First-principles data

P21/c ZrO2 with 6.25% of the cations replaced by Sr, charge-balanced by O vacancies at 3.12% site concentration, cell and ions relaxed to zero stress, single Zr30Sr2O62 SQS cell
functional: r2SCAN+rVV10
remark: not checked against measurements
one third of the trace of the optical dielectric tensor: 4.75